Simulation summary

* TiSi in Cmmm: DFT-PBE lowest zone-center optical phonon frequency (negative if imaginary) 122.6 cm-1
* hafnium zirconate (HfZrO₄) in P2₁/m: DFT (r2SCAN) lowest zone-center optical phonon frequency (negative if imaginary) 17.65 cm-1, average high-frequency dielectric constant 2.950, long-wavelength refractive index n∞ averaged over polarisation directions 1.718
* carborundum (SiC) in R-3m, uniaxial [11-20] strain of +1.6%, laterally clamped: MEAM (force field) lowest zone-center optical phonon frequency (negative if imaginary) 323.6 cm-1
* LuAlLa₂O₆ in P3m1: SevenNet-0 (machine-learned potential) lowest zone-center optical phonon frequency (negative if imaginary) -137.4 cm-1
* TiSnPb₂O₆ in P4/mmm: SevenNet-l3i5 (machine-learned potential) lowest zone-center optical phonon frequency (negative if imaginary) -203.0 cm-1
* α-LiAlO2 in R-3m, +2% biaxial strain in the (0001) plane, other dimensions held: SevenNet-0 (machine-learned potential) lowest zone-center optical phonon frequency (negative if imaginary) 201.1 cm-1
* SnHgLu in F-43m: SevenNet-0 (machine-learned potential) lowest zone-center optical phonon frequency (negative if imaginary) 95.27 cm-1
* GeTi2O6 in C222: DFT-PBE lowest zone-center optical phonon frequency (negative if imaginary) -34.06 cm-1, average high-frequency dielectric constant 3.238
* CdBe₃O₄ in Pm, constrained to the Be₃ZnO₄ lattice: DFT-PBEsol lowest zone-center optical phonon frequency (negative if imaginary) 111.5 cm-1, average high-frequency dielectric constant 3.869, long-wavelength refractive index n∞ averaged over polarisation directions 1.967
* indium mononitride (InN), (0001)-plane biaxial strain: +3%, cell clamped out of plane: GFN1-xTB (tight binding) lowest zone-center optical phonon frequency (negative if imaginary) 68.68 cm-1
* RuCoPdSi6 in Imm2: PET-OMat-S (machine-learned potential) lowest zone-center optical phonon frequency (negative if imaginary) 88.77 cm-1
* Zn₂SSe in P-4m2, under uniaxial strain of -1.2% in the [001] direction: DFT-PBE lowest zone-center optical phonon frequency (negative if imaginary) 80.30 cm-1, average high-frequency dielectric constant 6.606, long-wavelength refractive index n∞ averaged over polarisation directions 2.570
* Cd₂Zr in Fd-3m: DFT-PBEsol lowest zone-center optical phonon frequency (negative if imaginary) 26.18 cm-1
* WMo2 in Fmmm, +1.5% biaxial strain in the (001) plane, other dimensions held: SevenNet-l3i5 (machine-learned potential) lowest zone-center optical phonon frequency (negative if imaginary) 71.68 cm-1
* RuSi₂ in Fm-3m: DFT-PBE lowest zone-center optical phonon frequency (negative if imaginary) 247.8 cm-1
* TiGeO₄ in Cmmm: PET-MAD-S 1.6 (machine-learned potential) lowest zone-center optical phonon frequency (negative if imaginary) 118.4 cm-1